According to PBE, Ni3Ag3GaBi in Pmm2 has a ΔH_f of 0.12 eV atom⁻¹. According to PBEsol, BaSrHfTiO6 in F-43m has a ΔH_f of -3.35 eV atom⁻¹. According to PBEsol, HfZr2CN2 in C2/c (remark: doubtful: it includes the strain energy of another functional's geometry) has a ΔH_f of -1.65 eV atom⁻¹. At the PBEsol level, LaAl2Ge2 in P-3m1 shows a ΔH_f of -0.50 eV atom⁻¹. According to rev-vdW-DF2, In2TeSe in P3m1 has a ΔH_f of -0.37 eV atom⁻¹. At the PBEsol level, CdVO3 in Cmcm (started as Cmcm) shows a ΔH_f of -1.89 eV atom⁻¹. At the RPBE level, Fe2Co3Au3 in P-4m2 (remark: doubtful: it includes the strain energy of another functional's geometry) shows a ΔH_f of 0.15 eV atom⁻¹. According to TPSS, Ru3Cu2NiAl6 in Cmmm (remark: doubtful: it includes the strain energy of another functional's geometry) has a ΔH_f of -0.58 eV atom⁻¹. According to LDA, MgGe2HfO5 in P3m1 (remark: doubtful: it includes the strain energy of another functional's geometry) has a ΔH_f of -2.24 eV atom⁻¹. According to PBEsol, NiPtAg2Ru4 in P4/mmm has a ΔH_f of 0.64 eV atom⁻¹. According to MACE-MPA-0 (machine-learned potential), AgCuPdSn in F-43m has a ΔH_f of -0.14 eV atom⁻¹. At the PBEsol level, KLiTa2O6 in R32 shows a ΔH_f of -2.70 eV atom⁻¹.